First-principles data

HgZnSSe [P63mc] by LDA => energy of formation -0.48 eV/atom
tetragonal In3CuSb2Te2 [P-4m2] by r2SCAN => energy of formation -0.29 eV/atom
orthorhombic Au2CuAg [Pmm2] by HSE06 (remark: doubtful: it includes the strain energy of another functional's geometry) => energy of formation -0.03 eV/atom
tetragonal InPt5Ge [P4/mmm] by HSE06 (remark: doubtful: it includes the strain energy of another functional's geometry) => energy of formation -0.57 eV/atom
TaW2Ru [Pm] by PET-OMAD-S (machine-learned potential) => energy of formation 0.01 eV/atom
trigonal K6O2S [P-31m] by SevenNet-l3i5 (machine-learned potential) => energy of formation -1.04 eV/atom
tetragonal CdZn3Au2Pd6 [I4mm] by SevenNet-0 (machine-learned potential) (remark: doubtful: it relaxed to a cell whose proportions differ from the given one's by over 8%) => energy of formation -0.39 eV/atom
monoclinic HgTi2Cl4 [C2/m] by PET-OMAD-S+D3(BJ) (machine-learned potential) => energy of formation -1.34 eV/atom
Ta5MoN6 [Imm2] by vdW-DF3-opt2 (remark: doubtful: it includes the strain energy of another functional's geometry) => energy of formation -1.26 eV/atom
rhombohedral GeBiTe3 [R-3] by PET-OMat-S+D3(BJ) (machine-learned potential) => energy of formation -0.14 eV/atom
La3SbBiAs [C2/c] by WC => energy of formation -1.27 eV/atom
tetragonal ScSi2TaO8 [I-4] by r2SCAN => energy of formation -3.15 eV/atom
monoclinic Zn2RbCsI6 [Cm] by PBEsol (remark: doubtful: it relaxed to a cell whose proportions differ from the given one's by over 8%) => energy of formation -1.15 eV/atom
tetragonal In5NSb4 [I-4] by PBEsol+D3(BJ) => energy of formation 0.03 eV/atom
Cs4H3Br [Pmmm] by vdW-DF3-opt2 => energy of formation -0.68 eV/atom
tetragonal Bi2Li2O2SSe [P4mm] by rVV10 => energy of formation -1.22 eV/atom
Y2InC [R-3m] by PBEsol => energy of formation -0.45 eV/atom
tetragonal BiCdO2I [I4mm] by r2SCAN => energy of formation -1.17 eV/atom
hexagonal InAu5 [P-6m2] by optB86b-vdW => energy of formation 0.02 eV/atom
rhombohedral In2Er2S [R-3m] by SevenNet-l3i5 (machine-learned potential) => energy of formation -0.92 eV/atom
hexagonal Sn2Al3AgCa3 [P-62m] by HSE06 (remark: doubtful: it includes the strain energy of another functional's geometry) => energy of formation -0.45 eV/atom
rhombohedral Sn2Ni3Pd2 [R-3m] by MACE-MPA-0 (machine-learned potential) => energy of formation -0.25 eV/atom
W2Mo2Te3S3Se2 [Pm] by r2SCAN+rVV10 => energy of formation -0.62 eV/atom
Y3Au3Ag3AlGa2 [Imm2] by HSE06 => energy of formation -0.56 eV/atom